Computed values

Within r2SCAN, KMoO2(AsO4) (Fddd, No. 70) is found to have a magnetic moment of 0.00 μ_B/atom. Within r2SCAN, Ti2SiH (I4/mcm, No. 140) is found to have a density ρ of 4.33 g cm⁻³, a decomposition energy (negative if stable) of -35 meV per atom, an E_coh of 4.85 eV/atom and a DOS at the Fermi level of 0.48 per eV per atom. Within HSE06, chalcopyrite copper gallium disulfide (I-42d, No. 122) is found to have a calculated direct gap Eg^dir of 2.15 eV, a density ρ of 4.33 g cm⁻³ and a decomposition energy (negative if stable) of -103 meV per atom. When it is measured, the band gap is 2.38 eV (chalcopyrite, 298 K) and the density is 4.38 g/cm³ (chalcopyrite, 298 K). SrIn2O4 (Fd-3m) was studied in r2SCAN, where its highest zone-centre vibrational wavenumber excluding the longitudinal-optical (LO) shift equals 599 cm⁻¹, its wavenumber of the most intense infrared absorption band equals 338 cm⁻¹, its relative contribution of the strongest band to the total infrared intensity equals 77 %, its maximum IR mode intensity equals 3139 km/mol per formula unit and its summed intensity of all IR-active modes per unit volume equals 38.40 km/mol per Å³. Within HSE06, La2NIBr2 (Ima2, No. 46) is found to have a calculated energy band gap of 3.98 eV. LiRaCl3 (R-3c) was studied in r2SCAN, where its ε_inf equals 3.12, its lowest Γ-point optical vibrational wavenumber equals 13 cm⁻¹, its maximum phonon frequency ω_max at Γ (with NAC) equals 330 cm⁻¹ and its mean infrared-active phonon frequency equals 73 cm⁻¹. LiHgBi (F-43m, No. 216) was studied in phonons alone in PBEsol, at 300 K, where its electron MFP at 300 K equals 22.7 nm. Within r2SCAN, Sr3Ga2N4 (Pnna, No. 52) (remark: without LO-TO splitting) is found to have a top zone-centre optical mode of 640 cm⁻¹.